{"compound": "Pd5Se", "space_group": "C2/m, no. 12", "system": "(100)-oriented surface, slab thickness = 11.5 Å", "method": "r2SCAN+SOC", "electronic density of states near the Fermi level (within about 0.2 eV) [states/eV per atom]": 0.787}
{"compound": "Y2Rh3Si", "space_group": "P63/mmc, no. 194", "system": "(10-10)-oriented surface, slab thickness = 14.2 Å", "method": "SG4", "electronic density of states near the Fermi level (within about 0.2 eV) [states/eV per atom]": 0.594}
{"compound": "Y2NiZn", "system": "(110)-oriented film, ≈10 Å thick, Y → Sc substitution at the outermost Y sites", "method": "vdW-DF-cx", "electronic density of states near the Fermi level (within about 0.2 eV) [states/eV per atom]": 0.820}
{"compound": "HfNiGe", "space_group": "Pnma, no. 62", "system": "(100)-oriented surface, slab thickness = 9.7 Å", "method": "SG4", "electronic density of states near the Fermi level (within about 0.2 eV) [states/eV per atom]": 0.567}
{"compound": "TiNi2Cu", "space_group": "Pmmn, no. 59", "system": "(100)-oriented surface, slab thickness = 8.3 Å", "method": "DFT-PBEsol", "electronic density of states near the Fermi level (within about 0.2 eV) [states/eV per atom]": 0.663}
{"compound": "Hf4Zr2CN5", "space_group": "C2/m, no. 12", "system": "(010)-oriented surface, slab thickness = 9.6 Å", "method": "hybrid DFT (HSE06)", "electronic density of states near the Fermi level (within about 0.2 eV) [states/eV per atom]": 0.285}
{"compound": "Sn4BiTe5", "space_group": "I4/m, no. 87", "system": "(110)-oriented surface, slab thickness = 7.0 Å", "method": "DFT (LDA)", "electronic density of states near the Fermi level (within about 0.2 eV) [states/eV per atom]": 0.402}
{"compound": "Hf2Sn", "space_group": "I4/mmm", "system": "(001) surface, 19.2 Å film", "method": "DFT-PBEsol", "electronic density of states near the Fermi level (within about 0.2 eV) [states/eV per atom]": 1.026}
{"compound": "CaYPt2", "space_group": "P4/mmm, no. 123", "method": "WC", "electronic density of states near the Fermi level (within about 0.2 eV) [states/eV per atom]": 0.421, "Fermi-surface average of v_F [10⁵ m/s]": 7.515}
{"compound": "La6ZnBi2", "space_group": "P-62m", "system": "(10-10) surface, 22.4 Å film", "method": "r2SCAN+D3(BJ)", "electronic density of states near the Fermi level (within about 0.2 eV) [states/eV per atom]": 1.427}
{"compound": "Sc2NiIn", "space_group": "P4/mmm, no. 123", "system": "(110)-oriented surface, slab thickness = 4.5 Å", "method": "hybrid DFT (HSE06)", "electronic density of states near the Fermi level (within about 0.2 eV) [states/eV per atom]": 0.444}
{"compound": "LuNiAl2", "space_group": "Cmcm, no. 63", "system": "(001)-oriented surface, slab thickness = 13.5 Å", "method": "BLYP", "electronic density of states near the Fermi level (within about 0.2 eV) [states/eV per atom]": 0.575}
{"compound": "TiMo2S5Se", "space_group": "Cm", "system": "sheet, 2 layers", "method": "rVV10", "electronic density of states near the Fermi level (within about 0.2 eV) [states/eV per atom]": 0.428}
{"compound": "ordered Zr0.75Ti0.25Te2", "space_group": "R-3m, no. 166", "system": "2D sheet, 3-layer stack", "method": "r2SCAN+D3(BJ)", "remark": "doubtful", "electronic density of states near the Fermi level (within about 0.2 eV) [states/eV per atom]": 0.209}
{"compound": "AgF3", "space_group": "Pnma, no. 62", "system": "(001)-oriented surface, slab thickness = 8.4 Å", "method": "SOGGA", "electronic density of states near the Fermi level (within about 0.2 eV) [states/eV per atom]": 0.353}
{"compound": "ordered Hf0.5Ti1.5Pd", "space_group": "P4mm, no. 99", "system": "(110)-oriented surface, slab thickness = 4.4 Å", "method": "DFT (r2SCAN)", "electronic density of states near the Fermi level (within about 0.2 eV) [states/eV per atom]": 1.235}